Calculated properties

4H-SiC, Sc on the Si site paired with vanadium on the Si site, ground-state configuration in each charge state by DFT-r2SCAN (remark: not checked against measurements) → relaxation volume ΔV_rel of the -1 charge state, Fermi energy at the valence band edge 13.5 Å^3, relaxation volume for q = -1, EF at the CBM 13.2 Å^3, gradient of formation energy against tensile biaxial strain, (001) plane, charge -1, p-type limit (EF at VBM) -365 meV/%, strain sensitivity of the defect formation energy under [100] uniaxial tensile stress, signed minimum over orientations (q = -1, Fermi level at VBM) -166 meV/%, formation energy change per unit tensile strain under [100] uniaxial stress, highest value over orientations, q = -1, EF at the valence band maximum -115 meV/%
hexagonal TaB2 [P6/mmm], C hopping between interstitial positions, rate-limiting transition state for 3D diffusion, C adjacent to 3 B by DFT-r2SCAN (remark: the real crystal is probably full of vacancies, unlike this ideal one; rough, from a coarse k-mesh) → trace of the relaxation volume tensor 10.8 Å^3
zircon (ZrSiO4), Y on the Zr site paired with an interstitial H atom, ground-state configuration in each charge state by DFT-HSE06 (remark: not checked against measurements) → relaxation volume of the defect with charge 0 10.0 Å^3, rate of change of formation energy with (001) in-plane biaxial tensile strain at charge 0 -204 meV/%, lowest slope of formation energy vs. tensile strain among defect orientations, uniaxial stress along [100], charge 0 -131 meV/%, highest slope of formation energy vs. tensile strain among defect orientations, uniaxial stress along [100], charge 0 -64 meV/%
hexagonal Zr [P63/mmc], interstitial C atom, ground-state configuration, C adjacent to 6 Zr by DFT-r2SCAN (remark: rough, from a coarse k-mesh) → trace of the relaxation volume tensor 7.7 Å^3
β-Ga2O3 [C2/m], Be on the Ga site paired with an interstitial H atom, ground-state configuration in each charge state by DFT-HSE06 (remark: not checked against measurements) → relaxation volume ΔV_rel of the +1 charge state, Fermi energy at the valence band edge -4.2 Å^3, relaxation volume for q = +1, EF at the CBM 3.2 Å^3
alpha-quartz SiO2 [P3221], B on Si's site next to Sn on Si's site, in its lowest form at each charge by DFT-HSE06 (remark: not checked against measurements) → relaxation volume of the defect with charge 0 -2.3 Å^3
zincblende ZnS [F-43m], Sc on the Zn site, ground-state configuration in each charge state by DFT-HSE06 (remark: not checked against measurements) → relaxation volume ΔV_rel of the +1 charge state, Fermi energy at the valence band edge 12.8 Å^3, relaxation volume for q = +1, EF at the CBM 22.9 Å^3, gradient of formation energy against tensile biaxial strain, (001) plane, charge +1, p-type limit (EF at VBM) -49 meV/%, rate of change of formation energy with axial tensile strain, stress applied along [110] only, charge +1, electron chemical potential at the valence band maximum -25 meV/%
hexagonal La2O3, Hf on the La site paired with a La monovacancy, ground-state configuration in each charge state by DFT-HSE06 (remark: not checked against measurements) → relaxation volume of the defect with charge 0 6.6 Å^3, rate of change of formation energy with (001) in-plane biaxial tensile strain at charge 0 -105 meV/%, lowest slope of formation energy vs. tensile strain among defect orientations, uniaxial stress along [100], charge 0 -28 meV/%, highest slope of formation energy vs. tensile strain among defect orientations, uniaxial stress along [100], charge 0 -7 meV/%